P6₃mc phase of GaN with 1.39% of its nitrogen atoms replaced by tin (6.1×10²⁰ cm⁻³), periodically doped with neutral impurities, r2SCAN cell parameters from before doping, excluding SOC; TASK on r²SCAN geometries (remark: not checked against measurements); calculated ε̄_p(maj) − EV of the in-gap Sn p level, majority spin: 1.30 eV; calculated E_min − E_VBM of the majority-spin Sn p in-gap band: 1.24 eV; calculated maximum energy of the majority-spin Sn p-derived gap states above the VBM: 1.37 eV; occupation of the in-gap majority-spin Sn p state: 100 %; share on Sn of the majority-spin Sn p level in the gap: 34 %